{"compound": "solid Cr(C8H10)(CO)3 (C8H10 has SMILES Cc1cccc(C)c1)", "system": "molecular solid, space group: P21/m, formula units per primitive cell: 2", "method": "rev-vdW-DF2", "mean Cr-C bond length [Å]": 2.095, "shortest intermolecular C-H contact [Å]": 2.58, "shortest intermolecular O-H contact [Å]": 2.34, "shortest intermolecular O-C contact [Å]": 3.19, "shortest intermolecular Cr-C contact [Å]": 4.18}